Simulation summary

compound, case, method, remark, mean nearest-neighbor distance of Hf [Å], shortest nearest-neighbor distance of Hf [Å], longest nearest-neighbor distance of Hf [Å], displacement of Hf from the lattice site [Å], mean nearest-neighbor distance of the replaced atom in the undoped host [Å], mean linear lattice strain if the cell were freed [%]
In2O3 (Ia-3) with Hf on 3.12% of the In sites (9.5×10²⁰ cm⁻³), "periodic array of neutral dopants, site beside 6 O, at the undoped r2SCAN lattice, site symmetry 2", DFT-r2SCAN, "not checked against measurements; another form is close in energy, and other methods may prefer it", 2.099, 2.051, 2.171, 0.00, 2.189, 0.101